First-principles data

Calculations on Ge2SeTe (space group Cm) with r2SCAN+rVV10 yield an energy of formation of -0.06 eV/atom.
With r2SCAN meta-GGA, we obtain for Mo4FeCr7V2Ta2 (space group I-42m) (remark: doubtful) an energy of formation of 0.15 eV/atom.
Calculations on HfAg2Cs2Se4 (space group C222) with DFT (PBEsol) yield an energy of formation of -0.99 eV/atom.
Calculations on CdPb4Se2Te3 (space group R3m) with HSE06 hybrid DFT yield an energy of formation of -0.50 eV/atom.
Calculations on InCuIrTa (space group F-43m) with SCAN (remark: doubtful: it includes the strain energy of another functional's geometry) yield an energy of formation of -0.28 eV/atom.
With r2SCAN meta-GGA, we obtain for NiMnSb2 (space group P-3m1) (remark: not the ground state) an energy of formation of -0.21 eV/atom.
In the lab, SnSe (Cmcm) shows a formation enthalpy of -94.5 kJ/mol (β, 298 K). With PET-OMAD-S (machine-learned potential), we obtain for β-SnSe (remark: doubtful: it includes the strain energy of another functional's geometry) an energy of formation of -0.44 eV/atom.
Calculations on BaSrNH (space group P63mc) with r2SCAN meta-GGA yield an energy of formation of -0.57 eV/atom.
With HSE06 hybrid DFT, we obtain for Sn2In3Pd4 (space group C2/m) an energy of formation of -0.53 eV/atom.
With r2SCAN meta-GGA, we obtain for MoTa3N2 (space group P-3m1) (P-3m1 ordering, 25% unlike pairs) an energy of formation of -0.70 eV/atom.
With HSE06 hybrid DFT, we obtain for Al3Ga3P4As2 (space group P3m1) an energy of formation of -0.58 eV/atom.
With rev-vdW-DF2, we obtain for SnCaCl4 (space group C2/m) an energy of formation of -1.86 eV/atom.
With BEEF-vdW, we obtain for CrCaBr6 (space group R-3) an energy of formation of -1.26 eV/atom.
With DFT (PBEsol), we obtain for Sc2SnSe2Te2 (space group Imm2) an energy of formation of -1.01 eV/atom.
Calculations on AlZn3ScO6 (space group R3m) with r2SCAN meta-GGA yield an energy of formation of -2.54 eV/atom.
With r2SCAN meta-GGA, we obtain for Ga3Al3Rh4Ir2 (space group Pmmm) an energy of formation of -0.88 eV/atom.
Calculations on In2Al2NAs3 (space group Pmm2) with PET-OMat-S (machine-learned potential) yield an energy of formation of -0.32 eV/atom.
Calculations on V2Sn2S3Se5 (space group P3m1) (spins ferromagnetic) with rev-vdW-DF2 yield an energy of formation of -0.53 eV/atom.
Calculations on V12As3P (space group Fm-3) with r2SCAN meta-GGA yield an energy of formation of -0.57 eV/atom.
With PET-OMAD-S (machine-learned potential), we obtain for MoTa2Si2C5 (space group P3m1) (P3m1 ordering, 0% unlike pairs) an energy of formation of 0.07 eV/atom.
With MACE-MPA-0 (machine-learned potential), we obtain for IrCaSr2Se6 (space group P2_1/c) an energy of formation of -1.08 eV/atom.
With r2SCAN meta-GGA, we obtain for Nb2WS2Se2Te2 (space group P3m1) (remark: doubtful: it includes the strain energy of another functional's geometry) an energy of formation of -0.70 eV/atom.
With HSE06 hybrid DFT, we obtain for Al4Ni2AgIr (space group R-3m) an energy of formation of -0.60 eV/atom.
With SevenNet-l3i5 (machine-learned potential), we obtain for TaRb2Br2I4 (space group I4/mmm) an energy of formation of -1.17 eV/atom.